Computed values

With PET-OMAD-S (machine-learned potential), we obtain for the (10-11) surface of Ta6Mo (space group R-3) (8.2 Å film) a surface energy per unit area of 2.90 J m⁻².
With DFT-PBEsol, we obtain for the (110) surface of Nb5Mn4Ru (space group P4/mmm, tetragonal) (4.3 Å film) a surface energy per unit area of 2.58 J m⁻².
With DFT-r2SCAN, we obtain for the (100) surface of RhCoP (space group P4/nmm, tetragonal) (19.2 Å film) a surface energy per unit area of 2.17 J m⁻².
With vdW-DF, we obtain for the (001) surface of orthorhombic CaGeO3 perovskite (7.9 Å film) (remark: doubtful: it includes the strain energy of another functional's geometry) a surface energy per unit area of 1.03 J m⁻².
Calculations on the (10-10) surface of HfPdIn (space group P-62m, hexagonal) (19.7 Å film) with PET-OMAD-S (machine-learned potential) yield a surface energy per unit area of 1.69 J m⁻².
Calculations on the (11-20) surface of Mg2Cd2S3Te (space group R3m, rhombohedral) (4.2 Å film) with DFT-PBEsol yield a surface energy per unit area of 0.33 J m⁻².
Calculations on the (11-20) surface of ScAl2 (space group P6/mmm, hexagonal) (8.9 Å film) with PET-OMat-S (machine-learned potential) yield a surface energy per unit area of 1.19 J m⁻².
Calculations on the (101) surface of rutile VO2 (space group P4_2/mnm, tetragonal) (9.5 Å film) with DFT-HSE06 (remark: doubtful: it includes the strain energy of another functional's geometry) yield a surface energy per unit area of 0.88 J m⁻².